First-principles data

RPBE gives a neutral native scandium interstitial (Scᵢ) in cubic scandium oxide (#206) (40-atom cell) (remark: doubtful) a total magnetic moment per cell of 1 Bohr magnetons. mBJ gives the neutral silicon vacancy (V(Si)) (site 1 of 2) in GeSi₃O₈ (#65) (24-atom cell) a total magnetic moment per cell of 4 Bohr magnetons and a maximum atom-resolved spin moment of 0.686 Bohr magnetons. DFT-PBE predicts that the neutral hafnium vacancy (V(Hf)) (site 2 of 2) in Hf₃ZrO₈ (#121) (24-atom cell) has a total magnetic moment per cell of 4.001 Bohr magnetons and a maximum atom-resolved spin moment of 0.556 Bohr magnetons. DFT-r2SCAN gives a bismuth substitutional on sulfur (Bi(S)) in Li₄SSe (#166) (1 in 4) (remark: doubtful) a total magnetic moment per cell of 1 Bohr magnetons and a maximum atom-resolved spin moment of 0.253 Bohr magnetons. PBE+D3(BJ) predicts that the neutral selenium vacancy (V(Se)) (site 4 of 4) in HfSSe (#6) (24-atom cell) (remark: doubtful: the moment doesn't fit the electron count, so bands are partly filled on this k-mesh) has a total magnetic moment per cell of 1.566 Bohr magnetons and a maximum atom-resolved spin moment of 0.232 Bohr magnetons. DFT-PBEsol gives the neutral aluminum vacancy (V(Al)) in GaAlN₂ (#156) (under +0.5% of biaxial strain in the (0001) plane, 36-atom cell) a total magnetic moment per cell of 3 Bohr magnetons and a maximum atom-resolved spin moment of 0.446 Bohr magnetons. HSE03 gives a gallium substitutional on silicon (Ga(Si)) (site 3 of 3) in HfSiC₂ (#156) (1 in 9) (remark: doubtful) a total magnetic moment per cell of 0.000 Bohr magnetons and a maximum atom-resolved spin moment of 0.000 Bohr magnetons. PBE+D3(BJ) predicts that Hg substituting for Al in Li2InAlSe4 (I-4) (1 in 4) (remark: doubtful) has a total magnetic moment per cell of 0.363 Bohr magnetons and a maximum atom-resolved spin moment of 0.064 Bohr magnetons.